Simulation summary

Task: estimate the vdW-DF2 result for SnV2S5Te [P3m1] (+0.5% biaxial strain in the (0001) plane).
Answer: DOS within ~0.2 eV of EF 0.327 states/eV per atom, near-EF spin polarization 29.04 %, largest single-site spin moment (m_max) 1.201 Bohr magnetons, elastic strain energy 0.478 meV/atom and mean in-plane stress (negative in compression) 0.705 GPa

Task: estimate the DFT-LDA result for tetragonal AgSe [I4/m].
Answer: DOS within ~0.2 eV of EF 0.341 states/eV per atom

Q: What does DFT-LDA give for tetragonal BaPt2P [I41/amd] (+4.5% biaxial strain in the (110) plane)?
A: The DOS within ~0.2 eV of EF is 0.336 states/eV per atom, the elastic strain energy is 39.43 meV/atom and the mean in-plane stress (negative in compression) is 5.598 GPa.

Task: estimate the DFT-LDA result for trigonal PbCdSnTe3 [P3m1].
Answer: DOS within ~0.2 eV of EF 0.109 states/eV per atom

Q: What does r²SCAN give for orthorhombic TiAlMo5 [Fmm2] (at 6 GPa)?
A: The DOS within ~0.2 eV of EF is 0.662 states/eV per atom.

Task: estimate the AM05 result for monoclinic Ti2NbTe4 [C2/m] (+2.25% biaxial strain in the (001) plane).
Answer: DOS within ~0.2 eV of EF 0.998 states/eV per atom and largest single-site spin moment (m_max) 0.001 Bohr magnetons

Task: estimate the OFR2 result for hexagonal TiNi3 [P63/mmc].
Answer: DOS within ~0.2 eV of EF 0.312 states/eV per atom

Q: What does GGA-PBEsol give for cubic Pd2CuIn [Fm-3m]?
A: The DOS within ~0.2 eV of EF is 0.405 states/eV per atom and the average band velocity magnitude at EF is 8.026 10⁵ m/s.